DFT results

According to LAK on r²SCAN geometries, a Ga atom (bonded to 4 O; 3.32 Å from the defect) at an O vacancy holding two H (charge +2; as one H on metal and a hydroxyl; the missing O was bonded to 3 In and 1 Zn; nearest metals In at 1.8 Å, Zn at 2.0 Å, In at 2.4 Å, In at 2.6 Å and Ga at 3.5 Å) in am-InGaZnO4 (remark: such values missed their lab check; a learned potential made the glass; includes a lasting rearrangement of the glass; the sign means little, as η is near 1) has a quadrupole coupling C_Q of ⁷¹Ga of -15.0 MHz.